ωB97X-D3(BJ) gives gaseous GeCl4(NH3)⁺ (doublet, in loosely held pieces, cation of: amminetetrachlorogermanium) (remark: DFT may falsely share the charge between the ion's pieces) a shortest d(Ge–Cl) of 2.075 angstrom and a d(Ge–N) of 3.680 angstrom.

ωB97X-D3(BJ) predicts that gaseous GeCl3(StBu)⁻ (doublet, anion of: (tert-butanethiolato)trichlorogermane) has a shortest Ge–Cl bond length (central atom to ligand) of 2.228 angstrom, a longest centre–ligand distance r_max(Ge–Cl) of 2.404 angstrom, a d(Ge–S) of 2.258 angstrom, a smallest Cl–Ge–Cl bond angle of 98 °, a largest Cl–Ge–Cl bond angle of 149 ° and a minimum bond angle θ(Cl–Ge–S) of 92 °.